At the r²SCAN level, tetragonal CuNiPd6 [P4/mmm] shows an energy width ΔE of the hyperbolic window of 0.00 eV and a mean interband ε″ (800–2500 nm) of 49.

According to r²SCAN, trigonal PdZn6Zr2 [P-3m1] has an energy width ΔE of the hyperbolic window of 0.00 eV and a mean interband ε″ (800–2500 nm) of 53.

At the r²SCAN level, rhombohedral AuLaPdZn [R3m] shows an energy width ΔE of the hyperbolic window of 0.00 eV and a mean interband ε″ (800–2500 nm) of 33.